First-principles data

formula  symmetry  system  theory  remark  pair binding energy (positive when binding is favorable) [eV]
Mo  Im$\bar{3}$m  pair of substitutional Al and Ti atoms on the Mo sublattice, supercell of 108 sites, pair 2.77 Å apart on sites 2.73 Å apart, no host atom adjacent to both  RPBE on rescaled r2SCAN geometries  the same calculation in r2SCAN missed its lab check on indium's pairs in Cu and Ag  -0.210
Cu  Fm-3m  Ta-P pair (Ta on Cu's site and P on Cu's site), 108-site supercell, 2.52 Å apart, on lattice sites 2.53 Å apart, sharing 4 host neighbours  RPBE on rescaled r2SCAN geometries  the same calculation in r2SCAN missed its lab check on indium's pairs in Cu and Ag  0.356